Within PET-MAD-S 1.6 (machine-learned potential), WSi₃C₄ [P3m1] is found to have a ΔEf of 0.0 eV/atom.